Simulation summary

## calcium nickel nitride in P4_2/mmc, tetragonal
DFT-PBEsol results
formation energy per atom: -0.75 eV/atom

## Sn2ZrSe5Te in Cm
r2SCAN+D3(BJ) results
formation energy per atom: -0.72 eV/atom